Computed values

1. NaKC2 (space group Pnma), (010) slab, 5.4 Å film: HSE06 computed band gap Eg 4.11 eV
2. TaZrC2 (space group P4/nmm), (100) slab, 8.0 Å film: HSE06 computed band gap Eg 0.00 eV
3. Y2GeAs (space group Cmcm): LDA computed band gap Eg 0.00 eV
4. Zn4AgLa5, slab cut parallel to the (110) plane, about 8 Å thick: LDA computed band gap Eg 0.00 eV
5. AlTa2Zr3C2 (space group P3m1), (11-20) slab, 7.9 Å film: HISS computed band gap Eg 0.00 eV
6. Ti7Fe6 (space group R-3m): PBEsol+DMFT computed band gap Eg 0.00 eV
7. Au7Pd2Ca3 (space group C2/m): MS0 computed band gap Eg 0.00 eV
8. 1T-PtS2: DD-RSH-CAM computed band gap Eg 0.95 eV; vs experiment: band gap = 0.95 eV (layer-type structure)